DFT results

According to r²SCAN shifted to the HSE06 gap + SOC, K$_{2}$UOSe$_{3}$ (Immm) has a refractive index in the long-wavelength limit of 2.66, a high-frequency dielectric constant of 7.10, a n at 589 nm of 2.74, a zero-frequency electronic birefringence Δn(0) of 0.758, a refractive-index anisotropy at 589 nm of 0.683 and a lowest photon energy with direct absorption coefficient α$_{dir}$ ≥ 1 μm⁻¹ of 0.99 eV.
At the DFT-r2SCAN level, La$_{2}$Al$_{2}$Si (Cmcm) shows a K$_{0}$ of 68 GPa.